[AK13] perovskite rubidium calcium hydride, (001) biaxial strain, ε = +0.8% (remark: doubtful): directionally averaged hole effective mass (harmonic mean) = 2.347 m_0
[mBEEF] HgAl4As4Se (space group R3m), on the lattice of HgGa4As4Se: directionally averaged hole effective mass (harmonic mean) = 0.366 m_0
[AM05] Al2SSe2 (space group I41md), under 2 GPa: directionally averaged hole effective mass (harmonic mean) = 0.473 m_0
[r²SCAN+D3(BJ)] carbon ditelluride (space group Pa-3) (remark: doubtful: two programs disagree under rev-vdW-DF2): directionally averaged hole effective mass (harmonic mean) = 0.708 m_0
[DFT (PBEsol)] NaPuCO5 (space group P63/mmc) (remark: doubtful): directionally averaged hole effective mass (harmonic mean) = 8.944 m_0
[GAM] LiNbRuSi (space group F-43m) (remark: doubtful: the gap is so narrow that the bands may be inverted): directionally averaged hole effective mass (harmonic mean) = 0.617 m_0
[DFT (PBEsol)] ilmenite CdSnO3 (space group R-3), -2.4% uniaxial strain along [1-100] (remark: doubtful): directionally averaged hole effective mass (harmonic mean) = 2.519 m_0
[DFT (PBEsol)] potassium zirconium titanium oxide K2ZrTiO6 (space group Cm), +0.8% [100] uniaxial strain (remark: doubtful): directionally averaged hole effective mass (harmonic mean) = 4.181 m_0
[r2SCAN meta-GGA] marcasite ferrous disulfide, +1.2% [010] uniaxial strain: directionally averaged hole effective mass (harmonic mean) = 0.828 m_0, energy relative to the unstrained structure = 2.294 meV/atom, axial stress under uniaxial loading (tensile positive) = 4.691 GPa
[r2SCAN meta-GGA] Na3VTe4 (space group P-43m): directionally averaged hole effective mass (harmonic mean) = 2.319 m_0
[r2SCAN meta-GGA] AlSiO3 (space group P-31m), (0001) biaxial strain, ε = +1.5%: directionally averaged hole effective mass (harmonic mean) = 0.860 m_0, energy relative to the unstrained structure = 6.198 meV/atom, avg. in-plane stress (+ = tension) = 6.336 GPa
[MGGAC] C26H18Se2 (space group P-1), under 2 GPa (remark: doubtful): directionally averaged hole effective mass (harmonic mean) = 2.863 m_0
[TASK] Mg3Si2GeP6 (space group C2) (remark: doubtful): directionally averaged hole effective mass (harmonic mean) = 0.792 m_0
[DFT (PBEsol)] Sc3InAlN5 (space group R3m), at 6 GPa: directionally averaged hole effective mass (harmonic mean) = 0.632 m_0
[DFT-LDA] TlInB2O6 (space group R-3), -3% biaxial strain parallel to (11-20), zero out-of-plane strain: directionally averaged hole effective mass (harmonic mean) = 1.261 m_0, energy relative to the unstrained structure = 23.15 meV/atom, avg. in-plane stress (+ = tension) = -12.32 GPa
[vdW-DF3-opt1] C11H12FIN4O3 (space group P1), under 0.5 GPa: directionally averaged hole effective mass (harmonic mean) = 2.219 m_0